Simulation summary

Formula; Space group; Functional; Result
rubidium tetrathiophosphate (Rb3PS4); Pnma, No. 62; r2SCAN+rVV10; formation energy from the elements -1.2 eV/atom
Zn3PbLi2Cl12; P-31m, No. 162; rev-vdW-DF2; net spin moment 0.0 μB/atom